Simulation summary

| Formula | Case | Functional | Remark | Result |
|---|---|---|---|---|
| F on O's site in amorphous In-Ga oxide (In:Ga = 1:1) | mean over 4 sites with 2 In + 1 Ga around the defect's anion, Fermi level at the conduction band minimum, against ½F2 and ½O2 | HSE06 | a learned potential made the glass; not checked against measurements; some sites trap no further electrons | charged-state formation energy (q = +1) -0.71 eV |
| H interstitial near the amorphous Al2O3/bixbyite In2O3(001) interface | 4.9 Å into the amorphous Al2O3 from interface 2, bonded to 1 O at charge +1, bonded to 2 Al at charge -1, Fermi level at the VBM of bixbyite In2O3, against H2 molecules | r2SCAN | one site in one model; not checked against measurements | ΔH_f (q = +1) -2.17 eV; ΔH_f (q = 0) 2.28 eV; ΔH_f (q = -1) 4.04 eV |
| F_O in amorphous In-Ga-Zn-O (In:Ga:Zn = 1:3:2) | averaged over sites, Fermi level at E_C, chemical potentials from ½F2 and ½O2 | r2SCAN | a learned potential made the glass; not checked against measurements; some of its traps are shallow in r2SCAN, and may ionise in a larger cell | charged-state formation energy (q = -1) 0.62 eV |
| CH3C(CH)NC(ads) on NiSi(111) with Ni/Si termination | - | r2SCAN+rVV10//rev-vdW-DF2 | the same calculation in rev-vdW-DF2 missed its lab check; the surface itself rearranges | formation energy (gas-phase references: CH4, NH3, H2) 5.15 eV |
| Ir(111) with adsorbed AlF2 | - | optB88-vdW//rev-vdW-DF2 | the same calculation in rev-vdW-DF2 missed its lab check | E_f [reference phases: Al(s), HF(g), H2(g)] -4.43 eV |
| interstitial O in amorphous InGaZnO4 of low density (4.75 g/cm³) | at a site where it rests at charge 0 as a peroxide ion, with O bonded to Ga at 1.91 Å, In at 2.21 Å, and O bonded to Zn at 2.06 Å, In at 2.22 Å, Fermi level at the conduction band minimum, against ½O2 | HSE06 (relaxed in HSE06) | a learned potential made the glass; not checked against measurements, and a related check on crystals missed; one site in one model | charged-state formation energy (q = 0) 0.82 eV; charged-state formation energy (q = -2) -1.44 eV |
| Mo(N(CH3)2)2(NH) adsorbed on Mo/N-terminated β-Mo2N(001) | - | rev-vdW-DF2 | this method missed its lab check | energy of formation from Mo(s), CH4(g), NH3(g) and H2(g) 1.50 eV |
| Mo(321) with adsorbed CH2C(O)CHC(CH)O | - | optB88-vdW//rev-vdW-DF2 | the same calculation in rev-vdW-DF2 missed its lab check | formation energy (gas-phase references: CH4, H2O, H2) 2.49 eV |
| adsorbed CH2N on Si-terminated Mo5Si3(110) | - | r2SCAN+rVV10//rev-vdW-DF2 | the same calculation in rev-vdW-DF2 missed its lab check | formation energy (gas-phase references: CH4, NH3, H2) 0.80 eV |
| Ni(CH3N(CH3)CH2C(CH3)O) adsorbed on Si-terminated NiSi2(111) | - | optB88-vdW//rev-vdW-DF2 | the same calculation in rev-vdW-DF2 missed its lab check | formation energy relative to Ni(s), CH4(g), H2O(g), NH3(g) and H2(g) 2.98 eV |
| AlCl2 adsorbed on Al/Ir-terminated IrAl(110) | - | rev-vdW-DF2 | this method missed its lab check | E_f [reference phases: Al(s), HCl(g), H2(g)] -4.07 eV |
| substitutional chlorine impurity (Cl_O) in an amorphous oxide of In and Ga in the atomic ratio 1:5 | at an O site with original Ga–O bond lengths of 1.84, 1.84 and 1.92 Å, E_F at the CBM, referenced to ½Cl2 and ½O2 | r2SCAN | a learned potential made the glass; not checked against measurements; one site in one model; includes a lasting rearrangement of the glass | charged-state formation energy (q = +1) 2.54 eV; charged-state formation energy (q = -1) 2.80 eV |